Relaxed structures from a DFT study of Ba on Zn's site in MgZnO2 (Pmc21)

They can include metastable forms and reference structures, such as a clean host or a free molecule. Learned potentials proposed many of the starting structures, and made any amorphous part.

A periodic cell (BaMg16O32Zn15), relaxed in r2SCAN with forces of up to 0.18 eV/Å left:
64
Lattice="-6.5291 5.614 5.1527 -6.5291 5.614 -5.1527 -6.5291 -5.614 5.1527" pbc="T T T"
Mg -6.621 4.575 -2.563
O -8.243 3.705 -1.952
O -4.897 3.805 -2.022
O -9.856 6.539 -1.961
Mg -9.756 0.916 -0.182
Zn -11.427 3.797 -0.131
Mg -6.542 0.987 0.019
Mg -3.252 0.988 0.019
Zn -8.204 3.724 0.023
Zn -4.897 3.748 -0.038
Mg -13.039 6.585 -0.008
Mg -9.813 6.585 -0.007
O -11.426 1.857 0.071
Zn -11.426 9.37 0.053
O -8.216 1.839 0.608
O -4.897 1.872 0.58
O -6.54 4.599 0.631
O -13.029 4.711 0.619
O -9.824 4.71 0.618
O -11.426 7.487 0.62
O -13.064 10.338 0.607
Mg -9.701 -1.039 2.59
Mg -6.537 -0.923 2.573
Mg -3.258 -0.923 2.572
Zn -14.746 1.829 2.602
Zn -8.104 1.829 2.602
Ba -11.424 1.886 2.559
Zn -4.896 1.881 2.558
Mg -6.53 4.562 2.57
Mg -13.09 4.809 2.596
Mg -9.763 4.809 2.595
Zn -14.709 7.504 2.55
Zn -11.426 7.504 2.601
O -4.897 -1.841 3.042
O -16.304 6.459 3.011
O -8.079 -1.911 3.201
O -6.466 0.925 3.191
O -14.646 3.737 3.154
O -8.206 3.737 3.152
O -4.896 3.734 3.215
O -13.092 6.649 3.213
O -9.76 6.648 3.214
O -11.426 4.196 3.321
O -13.389 0.701 3.374
O -9.459 0.7 3.377
Mg -6.566 -4.698 4.971
Zn -14.681 3.751 5.144
Zn -8.171 3.752 5.142
Zn -8.12 -1.89 5.176
Zn -11.426 3.829 5.239
Mg -13.125 0.884 5.29
Mg -9.725 0.884 5.293
O -14.735 1.89 5.746
O -11.425 1.862 5.651
O -8.115 1.891 5.747
O -8.106 -3.776 5.761
O -9.782 -1.016 5.784
O -16.317 4.724 5.761
O -13.106 4.738 5.779
O -9.746 4.739 5.778
Mg -9.792 -1.051 7.724
Zn -14.671 1.888 7.703
Zn -11.426 1.862 7.723
O -13.076 0.844 8.164

A periodic cell (BaMg16O32Zn15, charge +2), relaxed in r2SCAN with forces of up to 0.39 eV/Å left:
64
Lattice="-6.5291 5.614 5.1527 -6.5291 5.614 -5.1527 -6.5291 -5.614 5.1527" pbc="T T T"
Mg -6.337 4.377 -2.526
O -4.747 3.444 -2.007
O -8.119 3.847 -2.001
O -9.854 6.549 -1.944
Mg -9.81 0.945 -0.059
Mg -3.273 0.969 -0.108
Zn -11.409 3.859 -0.104
Mg -6.537 1.027 -0.013
Zn -4.861 3.712 -0.041
Zn -8.196 3.752 -0.031
Mg -9.741 6.561 0.011
Zn -11.395 9.329 0.037
O -11.495 1.891 0.102
O -11.415 7.432 0.535
O -4.865 1.833 0.638
O -8.228 1.859 0.619
O -9.785 4.692 0.61
O -6.546 4.52 0.669
O -13.047 4.7 0.66
O -12.995 10.375 0.672
Zn -15.345 2.168 2.303
Ba -12.36 2.118 2.428
Mg -9.808 -1.111 2.54
Mg -6.533 -0.922 2.496
Mg -3.219 -0.89 2.534
Zn -7.957 2.029 2.483
Zn -11.371 7.276 2.505
Zn -14.734 7.591 2.519
Zn -4.987 1.848 2.603
Mg -6.515 4.551 2.595
Mg -9.755 4.684 2.574
Mg -13.146 4.923 2.617
O -8.118 -1.839 3.144
O -4.879 -1.704 3.101
O -14.693 3.774 3.105
O -9.663 6.536 3.11
O -16.267 6.569 3.137
O -6.61 0.907 3.193
O -8.17 3.743 3.238
O -4.872 3.722 3.207
O -13.125 6.727 3.193
O -11.467 4.178 3.27
O -10.508 0.589 3.388
O -11.889 0.171 3.897
Mg -6.59 -4.728 4.861
Zn -8.13 -1.802 5.11
Zn -14.664 3.749 5.127
Mg -6.545 0.947 5.153
Zn -8.139 3.772 5.235
Zn -11.392 3.869 5.204
Mg -9.874 0.956 5.287
O -14.592 1.848 5.626
O -8.123 -3.746 5.693
Mg -12.891 0.863 5.686
O -8.184 1.862 5.685
O -16.302 4.7 5.744
O -13.103 4.772 5.707
O -9.776 -0.954 5.799
O -9.718 4.779 5.751
O -11.365 2.039 5.879
Zn -14.685 1.939 7.629
Mg -9.838 -0.881 7.752
Zn -11.356 2.001 7.884
O -13.044 0.871 8.041

A periodic cell (BaMg40O80Zn39), relaxed in r2SCAN:
160
Lattice="13.0582 0 0 6.5291 5.614 -10.3053 6.5291 11.228 5.1527" pbc="T T T"
Ba 8.159 7.496 -7.761
Mg 6.452 4.553 -7.739
Mg 9.869 4.553 -7.739
Mg 13.065 4.642 -7.731
Mg 16.316 4.642 -7.73
Zn 11.502 7.448 -7.729
Zn 17.881 7.449 -7.726
Zn 14.694 7.497 -7.749
Mg 13.048 10.261 -7.739
Mg 16.333 10.265 -7.736
Mg 9.828 10.412 -7.709
Mg 19.551 10.412 -7.709
O 11.397 9.354 -7.158
O 14.691 9.377 -7.158
O 17.982 9.355 -7.158
O 13.121 6.516 -7.14
O 16.263 6.515 -7.137
O 13.061 12.134 -7.143
O 16.322 12.137 -7.141
O 19.545 12.259 -7.117
O 22.895 12.258 -7.117
O 6.196 6.309 -6.969
O 10.128 6.308 -6.969
O 21.219 9.793 -6.985
Zn 4.897 3.72 -5.185
Zn 8.159 3.728 -5.159
Zn 11.421 3.72 -5.187
Zn 14.69 3.743 -5.161
Mg 13.064 6.571 -5.179
Mg 16.317 6.571 -5.177
Zn 14.689 9.349 -5.163
Zn 11.421 9.354 -5.151
Zn 17.956 9.354 -5.151
Mg 13.063 12.182 -5.169
Mg 16.32 12.184 -5.168
Zn 14.685 14.985 -5.174
Zn 17.95 14.973 -5.164
Zn 24.48 14.971 -5.164
Mg 6.449 6.493 -5.057
Mg 9.874 6.493 -5.056
Zn 8.161 9.435 -5.066
Mg 19.585 12.197 -5.148
Mg 22.856 12.198 -5.148
Zn 21.216 14.977 -5.149
O 8.162 7.453 -4.68
O 13.039 4.699 -4.593
O 16.34 4.7 -4.591
O 14.69 7.472 -4.568
O 13.063 10.309 -4.573
O 16.315 10.31 -4.572
O 11.441 13.092 -4.577
O 14.691 13.101 -4.586
O 17.943 13.093 -4.577
O 21.22 13.093 -4.56
O 13.061 15.946 -4.56
O 16.313 15.946 -4.56
O 19.577 15.928 -4.556
O 22.857 15.927 -4.555
O 6.526 4.622 -4.496
O 9.794 4.621 -4.497
O 11.464 7.49 -4.527
O 17.918 7.49 -4.528
O 9.833 10.333 -4.509
O 19.546 10.332 -4.51
Zn 8.157 7.45 -2.65
Zn 4.931 1.873 -2.629
Zn 8.165 1.856 -2.592
Zn 11.397 1.875 -2.63
Zn 14.691 1.872 -2.551
Mg 13.041 4.666 -2.631
Mg 16.338 4.666 -2.629
Zn 11.449 7.481 -2.552
Zn 14.688 7.467 -2.585
Zn 17.931 7.481 -2.553
Mg 13.07 10.254 -2.602
Mg 16.312 10.254 -2.601
Mg 19.576 10.254 -2.551
Zn 11.408 13.023 -2.589
Zn 17.982 13.021 -2.589
Zn 14.694 13.09 -2.596
Zn 21.225 13.082 -2.563
Mg 6.525 4.612 -2.54
Mg 9.798 4.614 -2.542
Mg 9.805 10.254 -2.55
O 14.689 3.799 -2.099
O 4.874 3.736 -1.979
O 8.162 3.728 -1.969
O 11.447 3.737 -1.979
O 6.53 6.511 -2.014
O 9.789 6.513 -2.016
O 13.065 6.513 -1.964
O 16.315 6.514 -1.965
O 8.161 9.318 -2.047
O 14.691 9.348 -1.993
O 11.447 9.361 -1.99
O 17.935 9.36 -1.988
O 9.78 12.113 -1.957
O 13.074 12.121 -1.999
O 16.313 12.121 -1.999
O 19.609 12.112 -1.957
O 11.371 14.882 -2.008
O 18.009 14.881 -2.009
O 14.69 14.988 -2.007
O 21.22 14.962 -1.998
Mg 3.311 0.915 -0.186
Mg 13.01 0.916 -0.184
Zn 14.685 3.798 -0.131
Zn 8.158 9.316 -0.057
Mg 6.528 0.959 -0.004
Mg 9.796 0.957 -0.003
Zn 4.862 3.731 0.008
Zn 8.164 3.745 0.011
Zn 11.452 3.733 0.01
Mg 6.529 6.551 -0.031
Mg 9.794 6.556 -0.033
Mg 13.065 6.567 0
Mg 16.315 6.565 -0.001
Zn 17.936 9.349 -0.006
Zn 11.445 9.354 -0.01
Zn 14.694 9.351 0
Mg 9.787 12.175 0.017
Mg 13.068 12.165 -0.029
Mg 16.318 12.164 -0.029
Mg 19.598 12.174 0.016
O 1.632 1.851 0.08
O 9.782 10.271 0.537
O 19.597 10.272 0.539
O 11.443 13.067 0.549
O 17.942 13.067 0.548
O 4.866 1.841 0.58
O 11.456 1.844 0.581
O 8.163 1.863 0.572
O 3.238 4.691 0.623
O 6.511 4.684 0.589
O 9.81 4.69 0.592
O 13.078 4.693 0.623
O 8.161 7.445 0.564
O 11.419 7.464 0.562
O 14.691 7.472 0.597
O 17.962 7.459 0.563
O 13.064 10.303 0.604
O 16.32 10.303 0.606
O 14.693 13.066 0.571
O 21.221 13.095 0.583
Mg 6.539 10.236 2.499
Mg 9.782 10.236 2.497
Zn 4.937 7.52 2.553
Zn 8.162 7.459 2.556
Zn 11.388 7.524 2.552
Zn 14.691 7.511 2.594
Mg 13.055 10.281 2.577
Mg 16.327 10.28 2.578
O 9.836 12.106 3.022
O 19.546 12.105 3.024
O 8.161 9.349 3.136
O 11.408 9.392 3.151
O 14.691 9.396 3.169
O 17.971 9.389 3.151
O 13.063 12.15 3.179
O 16.323 12.149 3.18

A periodic cell (BaMg16O32Zn15), relaxed in HSE06 with forces of up to 0.16 eV/Å left:
64
Lattice="-6.5291 5.614 5.1527 -6.5291 5.614 -5.1527 -6.5291 -5.614 5.1527" pbc="T T T"
Mg -6.617 4.581 -2.561
Mg -9.785 4.691 -2.58
O -8.238 3.706 -1.953
O -4.897 3.804 -2.015
O -9.855 6.541 -1.963
Mg -9.756 0.915 -0.176
Zn -11.426 3.791 -0.129
Mg -6.542 0.984 0.019
Mg -3.252 0.984 0.019
Zn -8.202 3.727 0.022
Zn -4.897 3.74 -0.033
Mg -13.038 6.583 -0.006
Mg -9.814 6.583 -0.006
Zn -11.426 9.367 0.046
O -11.426 1.852 0.099
O -8.214 1.841 0.606
O -4.897 1.866 0.583
O -6.54 4.603 0.627
O -13.028 4.707 0.618
O -9.824 4.707 0.618
O -11.426 7.487 0.623
O -13.063 10.334 0.606
Mg -9.705 -1.034 2.592
Mg -6.537 -0.922 2.573
Zn -14.749 1.835 2.599
Zn -8.101 1.834 2.599
Ba -11.426 1.878 2.554
Zn -4.896 1.887 2.56
Mg -6.531 4.572 2.568
Mg -13.086 4.8 2.597
Mg -9.766 4.8 2.598
Zn -14.7 7.504 2.551
Zn -11.426 7.507 2.603
O -4.897 -1.839 3.047
O -16.3 6.465 3.016
O -8.084 -1.908 3.199
O -6.467 0.927 3.19
O -14.649 3.74 3.155
O -8.203 3.74 3.155
O -4.897 3.741 3.21
O -13.086 6.64 3.212
O -9.765 6.64 3.211
O -11.426 4.167 3.318
O -13.376 0.717 3.36
O -9.474 0.716 3.361
Mg -6.566 -4.699 4.978
Zn -14.681 3.75 5.142
Zn -8.171 3.75 5.142
Zn -8.121 -1.887 5.174
Zn -11.426 3.822 5.243
Mg -13.126 0.888 5.283
Mg -9.725 0.888 5.283
O -14.737 1.889 5.748
O -11.426 1.858 5.652
O -8.115 1.89 5.748
O -8.108 -3.772 5.758
O -9.784 -1.011 5.78
O -16.318 4.72 5.759
O -13.104 4.734 5.778
O -9.748 4.735 5.778
Mg -9.792 -1.043 7.721
Zn -14.68 1.89 7.704
Zn -11.426 1.863 7.728
O -13.08 0.852 8.169

A periodic cell (BaMg16O32Zn15, charge +1, net moment 1 μB), relaxed in HSE06 with forces of up to 0.21 eV/Å left:
64
Lattice="-6.5291 5.614 5.1527 -6.5291 5.614 -5.1527 -6.5291 -5.614 5.1527" pbc="T T T"
Mg -6.595 4.444 -2.628
O -8.23 3.72 -1.956
O -4.877 3.816 -2.013
O -9.844 6.529 -1.953
Mg -9.75 0.936 -0.133
Zn -11.414 3.794 -0.106
Mg -6.52 0.993 0.021
Mg -3.24 0.975 0.001
Zn -8.19 3.723 0.03
Zn -4.864 3.742 -0.024
Mg -13.034 6.593 -0.01
Mg -9.82 6.587 0.014
Zn -11.395 9.374 0.029
O -11.424 1.859 0.186
O -8.186 1.847 0.598
O -4.866 1.869 0.587
O -6.518 4.592 0.63
O -13.018 4.719 0.615
O -9.803 4.713 0.607
O -11.426 7.503 0.62
O -13.042 10.357 0.59
Zn -14.884 1.923 2.532
Mg -9.698 -1.002 2.578
Mg -6.524 -0.921 2.563
Mg -3.263 -0.937 2.566
Ba -11.626 1.795 2.623
Zn -8.118 1.851 2.584
Zn -4.914 1.886 2.558
Mg -16.303 4.613 2.567
Mg -6.505 4.551 2.576
Mg -13.056 4.812 2.585
Mg -9.745 4.769 2.581
Zn -14.692 7.489 2.556
Zn -11.403 7.506 2.596
O -4.894 -1.842 3.065
O -14.625 3.745 3.145
O -16.295 6.492 3.054
O -8.087 -1.884 3.195
O -6.481 0.93 3.183
O -8.174 3.748 3.158
O -4.86 3.739 3.199
O -13.063 6.645 3.211
O -9.76 6.615 3.2
O -9.562 0.786 3.302
O -11.402 4.082 3.265
O -13.559 0.615 3.435
Mg -6.547 -4.687 4.93
Zn -14.665 3.768 5.145
Zn -8.162 3.754 5.131
Zn -8.105 -1.863 5.168
Mg -9.715 0.91 5.245
Zn -11.403 3.828 5.217
Mg -13.116 0.889 5.51
O -11.423 1.86 5.631
O -8.087 -3.772 5.749
O -14.739 1.9 5.745
O -9.761 -0.979 5.774
O -8.112 1.898 5.751
O -16.298 4.724 5.751
O -13.071 4.733 5.76
O -9.74 4.733 5.772
Zn -14.703 1.915 7.713
Zn -11.387 1.885 7.721
O -13.062 0.867 8.103

A periodic cell (BaMg16O32Zn15, charge +2), relaxed in HSE06 with forces of up to 0.27 eV/Å left:
64
Lattice="-6.5291 5.614 5.1527 -6.5291 5.614 -5.1527 -6.5291 -5.614 5.1527" pbc="T T T"
Mg -6.345 4.385 -2.538
O -4.764 3.454 -2.002
O -8.117 3.839 -2
O -9.845 6.55 -1.949
Mg -9.812 0.943 -0.059
Mg -3.268 0.964 -0.1
Zn -11.407 3.859 -0.107
Mg -6.532 1.02 -0.013
Zn -4.869 3.719 -0.034
Zn -8.192 3.755 -0.029
Mg -9.744 6.564 0.009
Zn -11.399 9.331 0.027
O -11.494 1.891 0.118
O -11.417 7.436 0.537
O -4.862 1.836 0.635
O -8.225 1.858 0.613
O -9.786 4.694 0.606
O -6.546 4.526 0.677
O -13.047 4.696 0.655
O -13.004 10.365 0.66
Zn -15.323 2.164 2.313
Ba -12.291 2.104 2.413
Mg -9.822 -1.105 2.542
Mg -6.54 -0.917 2.505
Mg -3.217 -0.893 2.537
Zn -7.954 2.034 2.472
Zn -11.371 7.288 2.506
Zn -14.729 7.581 2.523
Zn -4.982 1.842 2.598
Mg -6.512 4.559 2.602
Mg -9.758 4.692 2.573
Mg -13.137 4.924 2.612
O -8.13 -1.835 3.145
O -4.882 -1.706 3.1
O -14.676 3.768 3.109
O -9.669 6.542 3.117
O -16.272 6.566 3.134
O -6.61 0.917 3.193
O -8.172 3.743 3.228
O -4.869 3.718 3.202
O -13.121 6.719 3.192
O -11.465 4.16 3.271
O -10.541 0.586 3.398
O -11.896 0.201 3.855
Mg -6.582 -4.732 4.867
Zn -8.133 -1.802 5.109
Zn -14.658 3.752 5.131
Mg -6.547 0.948 5.156
Zn -8.145 3.765 5.221
Zn -11.397 3.872 5.212
Mg -9.879 0.95 5.295
O -14.597 1.852 5.632
O -8.112 -3.745 5.704
Mg -12.9 0.864 5.678
O -8.188 1.86 5.689
O -16.304 4.695 5.744
O -13.101 4.769 5.718
O -9.777 -0.959 5.804
O -9.72 4.771 5.753
O -11.374 2.033 5.877
Zn -14.688 1.939 7.631
Mg -9.831 -0.886 7.757
Zn -11.36 1.998 7.878
O -13.048 0.879 8.051

A periodic cell (BaMg16O32Zn15, charge +2), relaxed in DD-RSH-CAM with forces of up to 0.23 eV/Å left:
64
Lattice="-6.5291 5.614 5.1527 -6.5291 5.614 -5.1527 -6.5291 -5.614 5.1527" pbc="T T T"
Mg -6.358 4.384 -2.55
O -4.782 3.464 -2.014
O -8.122 3.836 -2.003
O -9.834 6.558 -1.955
Mg -9.797 0.937 -0.081
Mg -3.27 0.956 -0.091
Zn -11.405 3.865 -0.121
Mg -6.526 1.005 -0.026
Zn -4.883 3.724 -0.037
Zn -8.185 3.76 -0.026
Mg -9.747 6.561 0.001
Zn -11.397 9.328 0.025
O -11.479 1.888 0.091
O -11.417 7.428 0.536
O -4.866 1.834 0.626
O -8.214 1.856 0.596
O -13.046 4.7 0.644
O -9.786 4.698 0.607
O -6.55 4.536 0.698
O -13.005 10.363 0.655
Zn -15.292 2.169 2.319
Ba -12.236 2.131 2.402
Mg -9.834 -1.109 2.544
Mg -6.543 -0.905 2.51
Mg -3.216 -0.884 2.537
Zn -7.925 2.05 2.454
Zn -11.376 7.295 2.511
Zn -14.722 7.572 2.527
Zn -4.97 1.846 2.594
Mg -6.506 4.575 2.611
Mg -9.756 4.711 2.575
Mg -13.128 4.909 2.601
O -8.138 -1.821 3.141
O -4.881 -1.698 3.089
O -14.673 3.775 3.116
O -9.678 6.548 3.131
O -16.275 6.561 3.121
O -6.599 0.926 3.191
O -4.867 3.726 3.201
O -8.168 3.755 3.218
O -13.12 6.695 3.184
O -11.457 4.166 3.277
O -10.577 0.543 3.442
O -11.928 0.195 3.849
Mg -6.578 -4.732 4.877
Zn -8.136 -1.804 5.107
Zn -14.659 3.752 5.141
Mg -6.549 0.95 5.15
Zn -8.152 3.759 5.211
Zn -11.4 3.871 5.227
Mg -9.886 0.934 5.317
O -14.608 1.847 5.649
O -8.111 -3.748 5.702
Mg -12.911 0.863 5.674
O -8.194 1.852 5.688
O -13.101 4.768 5.729
O -9.781 -0.97 5.813
O -16.308 4.701 5.751
O -9.72 4.768 5.76
O -11.382 2.016 5.879
Zn -14.691 1.938 7.647
Mg -9.827 -0.888 7.755
Zn -11.371 1.996 7.884
O -13.057 0.883 8.072

A periodic cell (BaMg16O32Zn15), relaxed in DD-RSH-CAM with forces of up to 0.20 eV/Å left:
64
Lattice="-6.5291 5.614 5.1527 -6.5291 5.614 -5.1527 -6.5291 -5.614 5.1527" pbc="T T T"
Mg -6.615 4.591 -2.559
Mg -9.784 4.694 -2.581
O -8.233 3.712 -1.961
O -4.897 3.802 -2.013
O -9.855 6.537 -1.957
Mg -9.757 0.912 -0.165
Zn -11.426 3.793 -0.134
Mg -6.539 0.973 0.013
Mg -3.254 0.973 0.013
Zn -8.198 3.728 0.019
Zn -4.897 3.74 -0.025
Mg -13.038 6.576 -0.004
Mg -9.814 6.576 -0.004
Zn -11.426 9.367 0.039
O -11.426 1.851 0.095
O -8.207 1.838 0.599
O -4.897 1.859 0.58
O -6.54 4.612 0.631
O -13.03 4.705 0.619
O -9.822 4.705 0.619
O -11.426 7.484 0.616
O -13.063 10.332 0.61
Ba -11.426 1.88 2.548
Mg -9.707 -1.024 2.594
Mg -6.538 -0.92 2.571
Zn -14.758 1.835 2.599
Zn -8.093 1.834 2.599
Zn -4.896 1.882 2.563
Mg -6.53 4.591 2.566
Mg -13.082 4.796 2.597
Mg -9.769 4.796 2.598
Zn -14.696 7.502 2.553
Zn -11.426 7.504 2.6
O -4.897 -1.831 3.044
O -16.296 6.474 3.034
O -8.089 -1.903 3.191
O -6.466 0.923 3.196
O -14.657 3.745 3.153
O -8.195 3.745 3.153
O -4.897 3.747 3.197
O -13.084 6.63 3.211
O -9.767 6.63 3.21
O -11.426 4.16 3.315
O -13.375 0.721 3.356
O -9.475 0.72 3.357
Mg -6.565 -4.702 4.988
Zn -14.682 3.748 5.145
Zn -8.17 3.748 5.145
Zn -8.125 -1.886 5.171
Zn -11.426 3.826 5.245
Mg -13.128 0.887 5.272
Mg -9.723 0.887 5.273
O -14.737 1.882 5.747
O -11.426 1.854 5.657
O -8.115 1.882 5.747
O -8.116 -3.775 5.752
O -9.783 -1.002 5.784
O -16.318 4.718 5.763
O -13.103 4.733 5.783
O -9.749 4.733 5.783
Mg -9.792 -1.023 7.719
Zn -14.684 1.888 7.705
Zn -11.426 1.862 7.738
O -13.084 0.86 8.188

A periodic cell (BaMg16O32Zn15, charge +1, net moment 1 μB), relaxed in DD-RSH-CAM:
64
Lattice="-6.5291 5.614 5.1527 -6.5291 5.614 -5.1527 -6.5291 -5.614 5.1527" pbc="T T T"
Mg -6.59 4.445 -2.636
O -8.222 3.729 -1.963
O -4.879 3.816 -2.012
O -9.836 6.536 -1.953
Mg -9.752 0.927 -0.134
Zn -11.413 3.798 -0.111
Mg -6.522 0.982 0.014
Mg -3.247 0.963 -0.005
Zn -8.19 3.721 0.027
Zn -4.871 3.739 -0.015
Mg -13.033 6.584 -0.004
Mg -9.818 6.579 0.009
Zn -11.396 9.373 0.02
O -11.428 1.855 0.162
O -8.186 1.841 0.595
O -4.87 1.862 0.585
O -6.524 4.595 0.636
O -13.02 4.714 0.619
O -9.802 4.711 0.609
O -11.423 7.499 0.616
O -13.046 10.352 0.589
Zn -14.898 1.939 2.516
Mg -9.699 -0.998 2.579
Mg -6.526 -0.912 2.564
Mg -3.259 -0.925 2.566
Ba -11.567 1.823 2.599
Zn -8.11 1.844 2.588
Zn -4.911 1.876 2.564
Mg -6.512 4.559 2.576
Mg -13.057 4.814 2.587
Mg -9.755 4.774 2.581
Zn -14.696 7.491 2.562
Zn -11.401 7.503 2.597
O -4.891 -1.827 3.062
O -14.634 3.751 3.144
O -16.294 6.494 3.065
O -8.089 -1.88 3.187
O -6.482 0.931 3.193
O -8.179 3.749 3.155
O -4.866 3.741 3.19
O -13.064 6.644 3.207
O -9.759 6.612 3.201
O -9.554 0.777 3.311
O -11.41 4.088 3.272
O -13.532 0.62 3.434
Mg -6.548 -4.694 4.927
Zn -8.169 3.749 5.131
Zn -14.67 3.763 5.149
Zn -8.106 -1.859 5.159
Mg -9.711 0.9 5.244
Zn -11.41 3.834 5.224
Mg -13.107 0.888 5.533
O -11.418 1.855 5.64
O -8.095 -3.776 5.738
O -14.735 1.891 5.744
O -9.762 -0.983 5.78
O -8.112 1.89 5.754
O -16.303 4.721 5.755
O -13.08 4.732 5.768
O -9.743 4.732 5.777
Mg -9.781 -0.986 7.719
Zn -14.708 1.915 7.715
Zn -11.385 1.891 7.738
O -13.065 0.871 8.103
